Simulation summary

With r²SCAN+rVV10, we obtain for a Cl atom (in Cl4Ta; bonded to Ta, and to Zn of the surface) of reacted TaCl5 (split into Cl4Ta (on O and Zn) and Cl (on Zn)) on hydroxylated wurtzite ZnO(0001), with 5.6 bridging OH per nm² (coverage 0.92 per nm²) (remark: the slab has an unscreened polarization field; other products may be lower) a bond length Cl-Ta of 2.68 Å, a bond length Cl-Zn (to the surface) of 2.32 Å and a height above the adsorbate-free surface's top heavy atom of 1.0 Å.